First-principles data

PET-OMAD-S (machine-learned potential) run on HfZr2CN2 [I4/mmm] finished: Voigt–Reuss–Hill shear modulus = 147.4 GPa, Hill Young's modulus EH = 366.3 GPa, stiffness matrix element C11 = 429.1 GPa, stiffness matrix element C12 = 191.3 GPa, stiffness matrix element C13 = 97.59 GPa, stiffness matrix element C33 = 502.3 GPa
SevenNet-l3i5 (machine-learned potential) run on OsLi3O4(010) surface [C2/m, monoclinic], 5.8 Å film (remark: not the ground state) finished: surface formation energy = 1.06 J/m2
GW (G0W0@r2SCAN) run on NbBr2I2 [Immm, orthorhombic], Se substitutional on Br, 1 in 12 finished: computed largest spacing between adjacent energy levels near the Fermi level = 1.513 eV, computed energy gap between occupied and unoccupied states = 1.513 eV
r2SCAN meta-GGA run on Cu2AgI4 [I-4, tetragonal] finished: density of states N(E) averaged over approximately EF ± 0.4 eV = 0.760 states/eV per atom